First-principles data

bare Mo(110), acetylacetone (enol) adsorbed, 1.12 nm² cell by r2SCAN+rVV10 → Δμ per cell on adsorption (positive for positive end outward) 0.56 e Å, change in work function upon adsorption -0.95 eV, ZPE correction to the adsorption energy -0.07 eV, ΔS_ads (harmonic, 250 °C, 1 bar) -233 J/(mol K)
transition state of the gas-phase protolysis Rh(CH2CHCH2)3 + HN(CH3)2 → Rh(CH2CHCH2)2(N(CH3)2) + CH3CHCH2, along the singlet reaction coordinate by ωB97X-D3(BJ) → absolute value of the imaginary frequency 1310 1/cm, sum of Hirshfeld charges on the atoms of the first reactant 0.05 e
monoclinic ZrO₂ (P2₁/c), chlorine atom occupying an oxygen lattice site (Cl(O)), charge 0, spin 1/2, on the O site with 3 Zr at a mean 2.09 Å, about C1 symmetry, nucleus: Cl with 3 Zr at 2.44 to 2.60 Å and 3 O at 2.64 to 2.71 Å, part of the defect, 2.44 Å from the atom with the most spin by r2SCAN on HSE06 geometries (remark: the isotropic part lacks core polarization; in a test radical the isotropic part was over 25% off the all-electron value) → ³⁵Cl isotropic hyperfine coupling constant -2.06 MHz, ³⁵Cl dipolar hyperfine constant T (A∥ = a_iso + 2T) -0.23 MHz
NH* → H* + N* on Al-terminated θ-CuAl₂(001) by RPBE//rev-vdW-DF2 → forward barrier Ea,fwd, referenced to the adsorbed reactant 1.79 eV
Al₂O₃ (amorphous, 7.2 surface F per nm²), C atom (in CH3; bonded to 3 H, and to Al of the surface) of reacted AlMe3 (split into C2H6Al (on F) and CH3 (on Al)), areal coverage of 0.90 per square nanometer by r2SCAN ΔSCF on r2SCAN+rVV10 geometries (remark: not checked against measurements; one small patch, and a learned potential made the glass; the surface is metastable, as it has a lower form; other products may be lower) → C 1s binding energy shift relative to C bonded to 3 H and Al in gas-phase trimethylaluminum 0.35 eV, initial-state contribution to the C 1s core-level shift relative to C bonded to 3 H and Al in gas-phase AlMe3 1.07 eV, final-state (screening) part of the C 1s shift (relative to C bonded to 3 H and Al in gaseous AlMe3) -0.72 eV
gas-phase electron-impact dissociative ionization CHFI + e⁻ → H⁺ + CFI + 2e⁻ by r2SCAN-D4//ωB97X-D3(BJ) (remark: not checked against measurements) → 0 K thermochemical limit for the reaction 17.06 eV
a-SiO₂ with an OH site density of 4.1 sites/nm², inhibitor layer of 1,3-dimethylimidazol-2-ylidene (bound by IMe + H* → C5H9N2*), 1.45 nm² surface unit cell by ωB97M-V//r2SCAN+rVV10 (remark: r2SCAN+rVV10 missed its lab check on layers' densities and losses; one more molecule would fit; one patch of a glass that a learned potential made; the slab has a lower form) → incremental reaction energy per molecule from 0 to 0.7 molecules per nm² -2.17 eV, incremental reaction energy per molecule from 0.7 to 1.4 molecules per nm² -1.46 eV
sinoite (Si₂ON₂), interstitial magnesium atom (Mgᵢ) by r2SCAN (remark: the guest may have taken a host atom's site; this charge state isn't settled) → Bader charge on Mg for defect charge state q = -3 1.72 e, Bader charge on Mg for defect charge state q = -4 1.71 e
undercoordinated In with one dangling bond, two bonds to As and one to O near the interface of HfO₂-capped, In-terminated InAs(001), 0.3 Å into the InAs from interface 1, the upper cation-terminated (001) face of InAs against HfO2, total charge 0, reaction: In• + H2O → In-OH + H by r2SCAN (remark: one path at one site in one model; the released atom ends up bonded, not free; an end point may not be fully relaxed; not checked against measurements) → EIS relative to neutral DB + H₂O(g) -0.47 eV
amorphous InGaZnO4, reaction In-O + H2O → In-OH + H-O of one molecule with one In-O bond, at one 2.19 Å bond picked as typical, with the attacked In bonded to 6 O, and the leaving O to 4 In at angles of 108°, 112° and 139° to the bond by PBE0-D3(BJ) on r2SCAN+rVV10 geometries (remark: barely checked against measurements; a learned potential made the glass; probably about 0.2 eV too low, to judge by coupled cluster on molecules; the search is unsure in glasses with a metal; the attacked bond doesn't fully break) → transition-state energy relative to the gas-phase molecule and pristine glass 1.19 eV
isolated neutral B–Cr diatomic system, unrestricted formalism, lowest electronic state obtained by scalar-relativistic CCSD(T) (remark: unlike r2SCAN's) → number of excess majority-spin electrons at a distance of 1.6 Å 3
Si (Fd3̄m), ordered substitutional alloy with Mg occupying 1/16 of the Si sites, neutral Si₁₅Mg supercell, space group F4̄3m, (111)[112̄] shear, all other stress components relaxed by r2SCAN → shear-induced dilatation at 42% shear strain -7.6 %
non-crystalline Si₃N₄ with 4.3 surface NH₂ and 4.3 surface NH per square nanometer, reaction [C4H7O2]* + MoO2Cl2 → Cl* + [C4H7O2]MoO2Cl at a full inhibitor layer of butanoic acid (bound by nPrCOOH + NH2* → C4H7O2* + NH3; 4.3 per nm²), less one molecule per cell,, in-plane cell area 1.16 nm², pressure of the gas 10 Pa by transition-state theory on optB88-vdW//r2SCAN+rVV10 (remark: not checked against measurements; an unconfirmed saddle; its edge-sharing tetrahedra may be unusually reactive; one patch of a glass that a learned potential made; the slab has a lower form; with estimated vibrations) → lg(k/s⁻¹) for the reaction starting from the adsorbed state, 400 °C 0.4
gaseous AlF2⁻, singlet, anion of: aluminium difluoride by ωB97X-D3(BJ) → zero-point energy 0.095 eV
aqueous conversion of [TiF2(OH)2(H2O)2] (distorted octahedral, singlet) to [TiOF2(H2O)2] (square pyramidal, singlet), mass-balanced with liquid-phase water by PBE0-D3(BJ)/SMD//B3LYP-D4 with no outer waters (remark: not checked against measurements) → change in standard Gibbs free energy at 25 °C 14.9 kJ/mol
(001)-(2×1) surface of Si, clean away from the reaction site, reaction H* + H* → H2(g) (recombinative desorption) at facing atoms of two dimer rows (Si-H and Ge-H), surface cell area 2.36 nm² by HSE06-D3(BJ)//r2SCAN+rVV10 (remark: not checked against measurements; a bare dimer is flat rather than buckled in some state; a state with two lone dangling bonds may have a lower, spin-polarized form; its electronic state is in doubt) → energy of reaction to the adsorbed products (desorption not included) 1.82 eV